First-principles data

Within r2SCAN+rVV10, Sr$_4$P$_2$O (space group Cmce, orthorhombic) is found to have a phonon free energy at 50 K of 30 meV per atom, a phonon free energy at 100 K of 25 meV per atom, a phonon free energy at 200 K of 3 meV per atom, a phonon free energy at 298 K of -30 meV per atom, a phonon free energy at 600 K of -172 meV per atom and a phonon free energy at 1000 K of -421 meV per atom.
La2Zn6Ge3 (space group P-62m) was studied in r2SCAN, where its phonon free energy at 50 K equals 24 meV per atom, its phonon free energy at 100 K equals 20 meV per atom, its phonon free energy at 200 K equals -3 meV per atom, its phonon free energy at 298 K equals -38 meV per atom, its phonon free energy at 600 K equals -187 meV per atom and its phonon free energy at 1000 K equals -444 meV per atom.
Within r2SCAN, D8₈ Mn$_5$Si$_3$ is found to have a phonon free energy at 50 K of 47 meV per atom, a phonon free energy at 100 K of 45 meV per atom, a phonon free energy at 200 K of 34 meV per atom, a phonon free energy at 298 K of 14 meV per atom, a phonon free energy at 600 K of -89 meV per atom and a phonon free energy at 1000 K of -283 meV per atom.
Within r2SCAN+rVV10, C$_4$H$_8$Li$_2$O$_8$ (space group P$\bar{1}$, triclinic) is found to have a phonon free energy at 50 K of 187 meV per atom, a phonon free energy at 100 K of 186 meV per atom, a phonon free energy at 200 K of 181 meV per atom, a phonon free energy at 298 K of 172 meV per atom, a phonon free energy at 600 K of 122 meV per atom and a phonon free energy at 1000 K of 15 meV per atom.
Within r2SCAN, CaGaIrO6 (space group P-31c) is found to have a phonon free energy at 50 K of 65 meV per atom, a phonon free energy at 100 K of 64 meV per atom, a phonon free energy at 200 K of 54 meV per atom, a phonon free energy at 298 K of 37 meV per atom, a phonon free energy at 600 K of -52 meV per atom and a phonon free energy at 1000 K of -224 meV per atom.
zinc tetracyanoplatinate (space group P4$_2$/mcm, tetragonal) was studied in r2SCAN, where its phonon free energy at 50 K equals 103 meV per atom, its phonon free energy at 100 K equals 100 meV per atom, its phonon free energy at 200 K equals 87 meV per atom, its phonon free energy at 298 K equals 67 meV per atom, its phonon free energy at 600 K equals -27 meV per atom and its phonon free energy at 1000 K equals -201 meV per atom.
Within r2SCAN, MgCr2V2S8 (space group Imm2) is found to have a phonon free energy at 50 K of 45 meV per atom, a phonon free energy at 100 K of 43 meV per atom, a phonon free energy at 200 K of 30 meV per atom, a phonon free energy at 298 K of 8 meV per atom, a phonon free energy at 600 K of -99 meV per atom and a phonon free energy at 1000 K of -300 meV per atom.
BiMgIO6 (space group P312) was studied in r2SCAN, where its phonon free energy at 50 K equals 69 meV per atom, its phonon free energy at 100 K equals 67 meV per atom, its phonon free energy at 200 K equals 58 meV per atom, its phonon free energy at 298 K equals 41 meV per atom, its phonon free energy at 600 K equals -45 meV per atom and its phonon free energy at 1000 K equals -213 meV per atom.
CaRuF$_6$ (space group R$\bar{3}$, rhombohedral) was studied in r2SCAN, where its phonon free energy at 50 K equals 51 meV per atom, its phonon free energy at 100 K equals 48 meV per atom, its phonon free energy at 200 K equals 34 meV per atom, its phonon free energy at 298 K equals 10 meV per atom, its phonon free energy at 600 K equals -99 meV per atom and its phonon free energy at 1000 K equals -302 meV per atom.
beta-zirconium nitride iodide was studied in r2SCAN+rVV10, where its phonon free energy at 50 K equals 50 meV per atom, its phonon free energy at 100 K equals 47 meV per atom, its phonon free energy at 200 K equals 33 meV per atom, its phonon free energy at 298 K equals 9 meV per atom, its phonon free energy at 600 K equals -102 meV per atom and its phonon free energy at 1000 K equals -307 meV per atom.
CrWF$_6$ (space group R$\bar{3}$, rhombohedral) was studied in r2SCAN+U, where its phonon free energy at 50 K equals 56 meV per atom, its phonon free energy at 100 K equals 55 meV per atom, its phonon free energy at 200 K equals 43 meV per atom, its phonon free energy at 298 K equals 24 meV per atom, its phonon free energy at 600 K equals -73 meV per atom and its phonon free energy at 1000 K equals -259 meV per atom.
KLaSiSe4 (space group P21) was studied in r2SCAN+rVV10, where its phonon free energy at 50 K equals 28 meV per atom, its phonon free energy at 100 K equals 22 meV per atom, its phonon free energy at 200 K equals -2 meV per atom, its phonon free energy at 298 K equals -37 meV per atom, its phonon free energy at 600 K equals -188 meV per atom and its phonon free energy at 1000 K equals -446 meV per atom.
potassium hexahydroxoplumbate(IV) (space group R$\bar{3}$, rhombohedral) was studied in r2SCAN, where its phonon free energy at 50 K equals 155 meV per atom, its phonon free energy at 100 K equals 153 meV per atom, its phonon free energy at 200 K equals 143 meV per atom, its phonon free energy at 298 K equals 128 meV per atom, its phonon free energy at 600 K equals 51 meV per atom and its phonon free energy at 1000 K equals -97 meV per atom.
Within r2SCAN, Ga(SO$_4$)F (space group C2/c, monoclinic) is found to have a phonon free energy at 50 K of 91 meV per atom, a phonon free energy at 100 K of 90 meV per atom, a phonon free energy at 200 K of 82 meV per atom, a phonon free energy at 298 K of 68 meV per atom, a phonon free energy at 600 K of -6 meV per atom and a phonon free energy at 1000 K of -156 meV per atom.
In$_2$AlP$_3$ (space group I$\bar{4}$m2, tetragonal) was studied in r2SCAN, where its phonon free energy at 50 K equals 44 meV per atom, its phonon free energy at 100 K equals 41 meV per atom, its phonon free energy at 200 K equals 26 meV per atom, its phonon free energy at 298 K equals 1 meV per atom, its phonon free energy at 600 K equals -114 meV per atom and its phonon free energy at 1000 K equals -324 meV per atom.
orthorhombic SZO (space group Pnma, orthorhombic) was studied in r2SCAN, where its phonon free energy at 50 K equals 56 meV per atom, its phonon free energy at 100 K equals 54 meV per atom, its phonon free energy at 200 K equals 42 meV per atom, its phonon free energy at 298 K equals 23 meV per atom, its phonon free energy at 600 K equals -76 meV per atom and its phonon free energy at 1000 K equals -263 meV per atom.
silver aluminium sulfide (space group Pna2$_1$, orthorhombic) was studied in r2SCAN, where its phonon free energy at 50 K equals 42 meV per atom, its phonon free energy at 100 K equals 37 meV per atom, its phonon free energy at 200 K equals 19 meV per atom, its phonon free energy at 298 K equals -9 meV per atom, its phonon free energy at 600 K equals -134 meV per atom and its phonon free energy at 1000 K equals -358 meV per atom.
Within r2SCAN, monoclinic bismuth titanate is found to have a phonon free energy at 50 K of 58 meV per atom, a phonon free energy at 100 K of 56 meV per atom, a phonon free energy at 200 K of 44 meV per atom, a phonon free energy at 298 K of 23 meV per atom, a phonon free energy at 600 K of -76 meV per atom and a phonon free energy at 1000 K of -265 meV per atom.
Within r2SCAN, Na$_2$Ca$_3$Si$_3$O$_{10}$ (space group C2/c, monoclinic) is found to have a phonon free energy at 50 K of 79 meV per atom, a phonon free energy at 100 K of 78 meV per atom, a phonon free energy at 200 K of 70 meV per atom, a phonon free energy at 298 K of 55 meV per atom, a phonon free energy at 600 K of -23 meV per atom and a phonon free energy at 1000 K of -181 meV per atom.
Y5Co2O12 (space group P1) was studied in r2SCAN+U, where its phonon free energy at 50 K equals 67 meV per atom, its phonon free energy at 100 K equals 66 meV per atom, its phonon free energy at 200 K equals 59 meV per atom, its phonon free energy at 298 K equals 45 meV per atom, its phonon free energy at 600 K equals -36 meV per atom and its phonon free energy at 1000 K equals -197 meV per atom.
Ag2CdSiTe2Se2 (space group Fmm2) was studied in r2SCAN+rVV10, where its phonon free energy at 50 K equals 23 meV per atom, its phonon free energy at 100 K equals 15 meV per atom, its phonon free energy at 200 K equals -14 meV per atom, its phonon free energy at 298 K equals -54 meV per atom, its phonon free energy at 600 K equals -220 meV per atom and its phonon free energy at 1000 K equals -500 meV per atom.
LaCu$_3$Rh$_4$O$_{12}$ (space group Im$\bar{3}$, cubic) was studied in r2SCAN, where its phonon free energy at 50 K equals 68 meV per atom, its phonon free energy at 100 K equals 67 meV per atom, its phonon free energy at 200 K equals 59 meV per atom, its phonon free energy at 298 K equals 43 meV per atom, its phonon free energy at 600 K equals -40 meV per atom and its phonon free energy at 1000 K equals -205 meV per atom.
Cs2SnS3 (space group C2/m) was studied in r2SCAN+rVV10, where its phonon free energy at 50 K equals 24 meV per atom, its phonon free energy at 100 K equals 16 meV per atom, its phonon free energy at 200 K equals -13 meV per atom, its phonon free energy at 298 K equals -52 meV per atom, its phonon free energy at 600 K equals -218 meV per atom and its phonon free energy at 1000 K equals -496 meV per atom.
Ag2Zn3F8 (space group C2/m) was studied in r2SCAN, where its phonon free energy at 50 K equals 40 meV per atom, its phonon free energy at 100 K equals 36 meV per atom, its phonon free energy at 200 K equals 19 meV per atom, its phonon free energy at 298 K equals -8 meV per atom, its phonon free energy at 600 K equals -132 meV per atom and its phonon free energy at 1000 K equals -355 meV per atom.